Computed values

Crystal & Space group & Theory & Longitudinal sound speed of a polycrystal [km/s] & Shear sound speed of a polycrystal [km/s] & Debye temperature from the elastic constants [K] \\
\hline
β-tantalum oxynitride & P21/c & r2SCAN, from the elastic constants & 6.63 & 3.60 & 540 \\